(01-15)-oriented Fe6Ta7 surface (R-3m) / r2SCAN / surface energy σ: 3.0 J/m^2
(001)-oriented WHfSi surface (Pnma) / r2SCAN+rVV10 / surface energy σ: 3.0 J/m^2
(311)-oriented Mo4GaSe4S4 surface (F-43m) / r2SCAN / surface energy σ: 0.6 J/m^2
(112)-oriented HgAg2SiS4 surface (I-42m) / r2SCAN+rVV10 / surface energy σ: 0.6 J/m^2
(10-10)-oriented Zn7SrO8 surface (P3m1) / r2SCAN / surface energy σ: 0.7 J/m^2
Cd3MnTe4 (Pmm2), (100) surface / r2SCAN / surface energy σ: 0.3 J/m^2
Al(IO3)3 (aluminum iodate) (P6_3), (11-20) slab / r2SCAN / surface energy σ: 0.6 J/m^2
Mn3Co4Ge (R-3m), (10-10) surface / r2SCAN / surface energy σ: 2.4 J/m^2
Fe2GeSi (P4/mmm), (103) surface, no spin / r2SCAN / surface energy σ: 1.6 J/m^2
(3-2-12)-oriented Au4Ca3 surface (R-3) / r2SCAN+rVV10 (remark: perhaps lowered by a distortion) / surface energy σ: 0.9 J/m^2
(10-14)-oriented GdLiTe2 surface (R-3m) / r2SCAN / surface energy σ: 0.3 J/m^2
(301)-oriented Bi2SnLa4 surface (I-42d) / PBEsol / surface energy σ: 0.9 J/m^2
(101)-oriented RbSbTeO6 surface (Imma) / r2SCAN / surface energy σ: 1.0 J/m^2
ZnAuGaSe3 (Cm), (010) surface / r2SCAN+rVV10 / surface energy σ: 0.3 J/m^2
(01-12)-oriented Ga3O3N surface (R-3m) / r2SCAN+rVV10 (remark: may be polar) / surface energy σ: 2.0 J/m^2
(103)-oriented GaBe2CuTe4 surface (I-4) / r2SCAN / surface energy σ: 0.5 J/m^2
LiGdMo2O8 (lithium gadolinium molybdate) (P2/c), (010) slab / r2SCAN+U / surface energy σ: 0.4 J/m^2
SrTa2N4 (Cmcm), (130) surface / r2SCAN / surface energy σ: 1.0 J/m^2
(110)-oriented SnCdCs2Te4 surface (I-4) / r2SCAN / surface energy σ: 0.2 J/m^2
(0001)-oriented CdK4P2 surface (R-3m) / r2SCAN / surface energy σ: 0.2 J/m^2
Mo2Si (I4/mcm), (101) surface / r2SCAN / surface energy σ: 2.5 J/m^2
CsAuCl4 (cesium tetrachloroaurate(III)) (C2/c), (11-3) slab / r2SCAN+rVV10 / surface energy σ: 0.2 J/m^2
(321)-oriented tetragonal indium monotelluride surface / r2SCAN+rVV10 / surface energy σ: 0.3 J/m^2
(10-13)-oriented Os3Mo surface (P6_3/mmc) / r2SCAN / surface energy σ: 3.3 J/m^2
(10-11)-oriented SnPtLu surface (P-62m) / r2SCAN / surface energy σ: 1.3 J/m^2
(100)-oriented AgC2O2 surface (P2_1/c) / r2SCAN+rVV10 / surface energy σ: 0.3 J/m^2
Mg2MnGa3 (Cmcm), (001) surface / r2SCAN / surface energy σ: 1.0 J/m^2
InZr2Te4 (C2/m), (001) surface / r2SCAN / surface energy σ: 0.1 J/m^2
Th2Tl (I4/mcm), (332) surface / r2SCAN / surface energy σ: 1.1 J/m^2
(100)-oriented Fe7Ti surface (Im-3m) / r2SCAN / surface energy σ: 2.4 J/m^2
(0001)-oriented TaLi2N2F surface (P-3m1) / r2SCAN+rVV10 (remark: may be polar) / surface energy σ: 2.4 J/m^2
Mg3Nb2O8 (C2/m), (111) surface / r2SCAN / surface energy σ: 1.0 J/m^2